According to r²SCAN+rVV10, orthorhombic Ba3SiS5 [Pnma, No. 62] has an electrons per atom (filled shells, Ba 5p) of 6.0, a band centre from the valence band top (filled shells, Ba 5p) of -12.09 eV, an electrons per atom (filled shells, Si 3p) of 2.3, an electrons per atom (filled shells, S 3p) of 5.1 and a band centre from the valence band top (filled shells, S 3p) of -1.93 eV. At the r²SCAN level, Hf4AuC3 [P63/mmc] shows a states at Fermi level with spin-orbit coupling of 0.41 per eV per atom. According to r²SCAN, Tb2Ni2Zn [Immm] has a states at the Fermi level of 0.57 per eV per atom. At the r²SCAN level, hexagonal LaTiB4 [P6/mmm, No. 191] shows a permittivity at 633 nm (ε1) of 2.3 and a permittivity at 633 nm (ε2) of 19. According to r²SCAN, orthorhombic WMnCo [Imma, No. 74] has a resistivity times mean free path along worst axis of 14.1 ×10⁻¹⁶ Ω m². At the r²SCAN+rVV10 level, trigonal GaGeSe3 [P-31m, No. 162] shows a distance to the next valence band of 0.16 eV. According to r²SCAN, orthorhombic YAgGa2 [Pnma, No. 62] has an elastic constant (C44) of 67.8 GPa, an elastic constant (C55) of 45.9 GPa and an elastic constant (C66) of 61.7 GPa. According to r²SCAN, tetragonal SrAuZnSn2 [I-4m2, No. 119] has a mean Bader basin volume (Sr) of 20.8 Å³, a mean Bader basin volume (Au) of 28.1 Å³, a mean Bader basin volume (Zn) of 18.7 Å³ and a mean Bader basin volume (Sn) of 28.6 Å³. At the r²SCAN level, Pt2Ge3 [P21/m] shows a bulk modulus of 121 GPa. According to r²SCAN, tetragonal TaCrP [P4/nmm, No. 129] has a mean Bader charge (Ta) of 1.17 e, a mean Bader charge (Cr) of 0.55 e and a mean Bader charge (P) of -1.72 e. According to r²SCAN, tetragonal HfZnGe [P4/nmm, No. 129] has a nearest neighbours (Zn–Ge) of 2.65 Å and a nearest neighbours (Hf–Ge) of 2.71 Å. At the r²SCAN level, monoclinic Bi5Sb2O12 [C2/m, No. 12] shows an electrons per atom (filled shells, Bi 6s) of 1.8, a band centre from the Fermi level (filled shells, Bi 6s) of -11.07 eV, an electrons per atom (filled shells, Bi 6p) of 1.3, a band centre from the Fermi level (filled shells, Bi 6p) of -6.20 eV, an electrons per atom (filled shells, Sb 5s) of 0.9 and a band centre from the Fermi level (filled shells, Sb 5s) of -10.71 eV. At the r²SCAN level, rhombohedral La2Cu2Zn15 [R-3m, No. 166] shows a colour CIELAB (L*) of 84, a colour CIELAB (a*) of -2, a colour CIELAB (b*) of -1 and a colour CIELAB (C*) of 2. According to r²SCAN+U, monoclinic LaMgMnSnO6 [Pc, No. 7] has a largest spin moment within a sphere of 3.29 μB, a mean spin splitting in the top 1 eV of filled states of 0.016 eV and a mean spin splitting in the bottom 1 eV of empty states of 0.012 eV. According to r²SCAN, monoclinic MgZr2S4 [P2/m, No. 10] has a width of hyperbolic range of 1.19 eV and a mean interband ε2 from 800 to 2500 nm of 4.0. At the r²SCAN level, hexagonal CaWB4 [P6/mmm, No. 191] shows a reflectance (450 nm) of 42 %, a reflectance (550 nm) of 42 %, a reflectance (633 nm) of 48 % and a reflectance (650 nm) of 49 %.